DFT results

Calculations on CaC$_{2}$O$_{4}$ in Pmna with DFT (r2SCAN) yield a B/G of 4.17, a compressional wave velocity of 5.93 km/s, a sound velocity v$_{T}$ (shear mode) of 2.53 km/s, a Debye velocity of 2.85 km/s, a Debye temperature of 340 K and a minimum lattice thermal conductivity of 0.98 W/mK. Calculations on ScPdAs in P6$_{3}$mc with DFT (r2SCAN) yield an As 4p orbital occupancy per atom of 4.0 and an E$_{F}$-referenced center of mass of the occupied As 4p partial DOS of -4.34 eV. With DFT (r2SCAN), we obtain for Sc$_{2}$SbO in Pmmn a nearest-neighbour bond length d(Sc–O) of 2.16 Å and a nearest-neighbour bond length d(Sc–Sb) of 2.95 Å. Calculations on NaMoSbO5 in P21/c with DFT (r2SCAN) yield a K$_{0}$ of 42 GPa. With DFT (r2SCAN), we obtain for CuAu$_{6}$Ga in I4/mmm (remark: metallic, and in good metals electrons carry most of the heat) a B/G of 6.83, a compressional wave velocity of 3.26 km/s, a sound velocity v$_{T}$ (shear mode) of 1.14 km/s, a Debye velocity of 1.30 km/s, a Debye temperature of 152 K and a minimum lattice thermal conductivity of 0.48 W/mK. Calculations on HfCu4In in F-43m with DFT (r2SCAN) yield a real part of the relative permittivity at 633 nm of -17 and an ε″(633 nm) of 40. With r2SCAN+U, we obtain for Pb$_{2}$CrF$_{6}$ in P$\bar{1}$ a distance to the convex hull of 55 meV per atom, a mass per unit volume of 7.35 g/cm^3 and an energy of formation including the spin-orbit interaction of -2.526 eV atom⁻¹. With DFT (r2SCAN), we obtain for BaCuIn$_{6}$ in P4/mmm a small-sphere absorption in water over the 400–700 nm range of 12 μm²/μm³ and a small-sphere absorption in water over the 700–1350 nm range of 4.5 μm²/μm³.